DFT results

r2SCAN gives N at the Σ13 (431)[-111] symmetric tilt grain boundary in bcc Mo (interstitial, 0.99 solute atoms per nm²) a closest N-Mo approach of 2.09 angstrom, a Bader charge of the N solute of -1.51 e and a Δδn (normal expansion, relative to clean GB) of 0.02 angstrom.